DFT results

Formula; Symmetry; Case; Functional; Remark; Result
Ge3 Pd1 Sr1; I4mm, #107; Au-for-Pd substitution, 1 out of 5; TM; -; near-Fermi-level density of states (DOS, window half-width ≈ 0.4 eV) 0.323 states/eV per atom
C2 Hf3 Si1; P6_3/mmc, #194; Ge-for-Si substitution, dopant: Ge, 12.5%; r2SCAN+SOC; -; near-Fermi-level density of states (DOS, window half-width ≈ 0.4 eV) 0.259 states/eV per atom
Al1 La1 Pt1 Si2; I4mm, #107; neutral native La interstitial, pure-element reservoirs, 45-atom supercell; HSE06; doubtful: it includes the strain energy of another functional's geometry; energy of formation 4.45 eV
TaW4S8Se2; Cm; sheet, 2 layers; r2SCAN+D3(BJ); -; electron work function 5.73 eV